Simulation summary

DFT-HSE06 predicts that the carbon–tungsten complex (CO–WHf) in monoclinic hafnium oxide (charge +1, spin 1/2, on the O site with 4 Hf at a mean 2.20 Å, about C1 symmetry, nucleus: Hf with 6 O at 2.02 to 2.29 Å and 1 C at 2.33 Å, 2.33 Å from the atom with the most spin) (remark: hardly checked against measurements for such a metal; this charge is never the stable one; the isotropic part lacks core polarization) has a principal ¹⁷⁷Hf hyperfine value (smallest in size) of 16.8 MHz, a principal ¹⁷⁷Hf hyperfine value (middle in size) of 18.4 MHz and a principal ¹⁷⁷Hf hyperfine value (largest in size) of 28.0 MHz.